Ag3RhLi4 [R-3m]; DFT (PBEsol); energy of formation: -0.11 eV per atom
CuCoY2 [P4/mmm]; hybrid DFT (HSE06) (remark: not the ground state; doubtful); energy of formation: -0.31 eV per atom